{"compound": "rhombohedral RbAg2RhF6", "space_group": "R-3, rhombohedral", "system": "under biaxial strain of +1.6% in the (11-20) plane", "method": "SevenNet-l3i5 (machine-learned potential)", "strain-induced change in total energy [meV atom⁻¹]": 0.941, "average in-plane stress (tensile positive) [GPa]": 0.537}
{"compound": "monoclinic ordered SrZr0.5Ti0.5O3", "space_group": "C2/m, monoclinic", "system": "under biaxial strain of -0.8% in the (001) plane", "method": "MACE-MPA-0+D3(BJ) (machine-learned potential)", "strain-induced change in total energy [meV atom⁻¹]": 1.545, "average in-plane stress (tensile positive) [GPa]": -2.392}
{"compound": "orthorhombic InGa2Al3P6", "space_group": "Pmm2, orthorhombic", "method": "PBEsol", "remark": "without LO-TO splitting", "highest phonon wavenumber at q = 0 (without LO–TO splitting) [cm-1]": 446}
{"compound": "tetragonal Pt2CdGa", "space_group": "P4/mmm, tetragonal", "method": "PBEsol", "N(E) within ~0.2 eV of EF [states/eV per atom]": 0.279, "mean Fermi velocity ⟨vF⟩ [10⁵ m/s]": 8.488, "Hill-averaged shear modulus GH [GPa]": 45.77, "Hill-averaged Young's modulus [GPa]": 126.5, "elastic stiffness coefficient c11 [GPa]": 246.9, "elastic stiffness coefficient c12 [GPa]": 121.9}
{"compound": "orthorhombic gallium tantalate", "space_group": "Cmmm, orthorhombic", "method": "r²SCAN", "computed direct band gap [eV]": 2.479}
{"compound": "trigonal PbCdSnS3", "space_group": "P3m1, trigonal", "method": "MACE-MPA-0 (machine-learned potential)", "remark": "without LO-TO splitting", "highest phonon wavenumber at q = 0 (without LO–TO splitting) [cm-1]": 239}
{"compound": "tetragonal AgIn2AsS2", "space_group": "I-4m2, tetragonal", "system": "under an applied pressure of 1 GPa", "method": "B1WC", "computed bandgap energy [eV]": 0.8}
{"compound": "trigonal HfZrTiSe6", "space_group": "P312, trigonal", "method": "r2SCAN+rVV10", "calculated density [g/cm3]": 5.995, "average nearest-neighbor distance ⟨dNN⟩ [angstrom]": 2.601, "unit cell dimension a [angstrom]": 6.414, "unit-cell parameter c [angstrom]": 6.153, "average distance from Ti to its 6 nearest neighbors [angstrom]": 2.582, "average distance from Zr to its 6 nearest neighbors [angstrom]": 2.679}
{"compound": "tetragonal ordered Ca3Mg0.5Cd1.5Ga", "space_group": "I4mm, tetragonal", "method": "PBEsol", "remark": "without LO-TO splitting", "highest phonon wavenumber at q = 0 (without LO–TO splitting) [cm-1]": 212}
{"compound": "hexagonal molybdenum dinitride", "space_group": "P-6m2, hexagonal", "system": "under biaxial strain of -3% in the (0001) plane", "method": "PET-MAD-S 1.6 (machine-learned potential)", "strain-induced change in total energy [meV atom⁻¹]": 44.40, "average in-plane stress (tensile positive) [GPa]": -26.86}
{"compound": "tetragonal Ba2GaNbO6", "space_group": "I4/mmm, tetragonal", "system": "lattice fixed to that of Sr2GaNbO6", "method": "HSE06", "computed bandgap energy [eV]": 5.1}
{"compound": "triclinic ordered Ag2PbSTe1.5Se0.5", "space_group": "P1, triclinic", "method": "r²SCAN", "volume per atom [Å3/atom]": 30}
{"compound": "rock-salt SnTe", "space_group": "Fm-3m", "system": "+3% uniaxial strain along [110]", "method": "PET-MAD-S 1.6 (machine-learned potential)", "lowest zone-centre optic mode frequency (negative when imaginary) [cm-1]": -41.95}
{"compound": "triclinic TiAgF6", "space_group": "P-1, triclinic", "system": "ε_biax = +1.5% in the (001) plane, all other strains zero", "method": "HSE06", "lowest zone-centre optic mode frequency (negative when imaginary) [cm-1]": 44.19}
{"compound": "orthorhombic ordered Ta0.75Nb0.25Pt", "space_group": "Fmm2, orthorhombic", "method": "PET-OMAD-S (machine-learned potential)", "formation energy from the elements [eV/atom]": -0.7}
{"compound": "face-centered cubic gold", "system": "uniaxial [001] strain of +3%", "method": "WC", "remark": "doubtful: the k-mesh, or the interpolation on it, may be too coarse", "strain-induced change in total energy [meV atom⁻¹]": 1.378}
{"compound": "tetragonal ordered Cd0.8Zn0.2Se", "space_group": "I-4m2, tetragonal", "method": "Stillinger-Weber (force field)", "bulk modulus B0 [GPa]": 56}
{"compound": "KAgZn3SO3", "space_group": "Cm", "method": "SevenNet-0 (machine-learned potential)", "volume per atom [Å3/atom]": 17}
{"compound": "orthorhombic ordered Pb2Ge1.5Si1.5", "space_group": "Imm2, orthorhombic", "method": "PBEsol", "N(E) within ~0.2 eV of EF [states/eV per atom]": 0.158}
{"compound": "GaAlB2Sb4", "space_group": "Amm2", "method": "PBEsol", "volume per atom [Å3/atom]": 23}
{"compound": "Mg2CdO3", "space_group": "Immm", "method": "PBEsol", "volume per atom [Å3/atom]": 11}
{"compound": "tetragonal CuIn3Sb2Te2", "space_group": "P-4m2, tetragonal", "method": "HISS", "volume per atom [Å3/atom]": 32}
{"compound": "orthorhombic GeSi2", "space_group": "Imma, orthorhombic", "system": "uniaxial [010] strain of -1%", "method": "HSE06", "computed bandgap energy [eV]": 1.0}
{"compound": "rhombohedral Ba4N2FI", "space_group": "R-3m, rhombohedral", "method": "PBEsol0", "bulk modulus B0 [GPa]": 48}